First-principles data

| crystal | case | method | remark | ETS(covered) − ETS(clean), both relative to the gas phase [eV] |
|---|---|---|---|---|
| the reaction CH3CH(CH3)OH* → CH3CH(CH3)O* + H* on Ru(0001) precovered with 0.6 cymene per nm² | 1.59 nm² cell, cymene: p-cymene | r2SCAN+rVV10//rev-vdW-DF2 | the same calculation in rev-vdW-DF2 missed its lab check on clean surfaces' barriers; the clean surface's cell may differ in width | 0.03 |
| reaction MoCp2Cl2* + Al* → MoCp2Cl* + AlCl* on Mo(110) precovered with 14.3 Al per nm² | A = 1.75 nm² | optB88-vdW//rev-vdW-DF2 | the same calculation in rev-vdW-DF2 missed its lab check on clean surfaces' barriers; the barrier may be too high, as the path starts above the reactants' lowest state; a lower path, on which other bonds change too, may exist; it binds differently on the clean surface; the clean surface's cell may differ in width | 2.65 |
| Rh(acac)(CO)₂(a) → Rh(CH₃C(O)CHC(CH₂)O)(CO)₂(a) + H(a) over Rh(211) with 5.6 nm⁻² of preadsorbed Al | 1.78 nm² cell, acac: acetylacetonate | RPBE//rev-vdW-DF2 | the clean surface's value is doubtful; it binds differently on the clean surface | -0.72 |
| Ir(acac)(CO)₂(a) → Ir(CH₃C(O)CC(CH₃)O)(CO)₂(a) + H(a) over Ir(211) with 2.2 nm⁻² of preadsorbed B | 1.82 nm² cell, acac: acetylacetonate | r2SCAN+rVV10//rev-vdW-DF2 | the same calculation in rev-vdW-DF2 missed its lab check on clean surfaces' barriers; it binds differently on the clean surface | 0.86 |